DFT results

Q: What does PBEsol (partly with r²SCAN force constants) + T-matrix and Boltzmann transport give for I on C's site in 3C-SiC in F-43m (charge +3, no free-carrier scattering, 1e20 defects/cm³) (remark: the same calculation in r2SCAN missed its lab check on dopants that give free carriers; may not be converged in the phonon mesh; from a small supercell, whose images affect the defect strongly)?
A: The lattice thermal conductivity at 300 K with defect scattering from the mass difference only is 176 W/mK.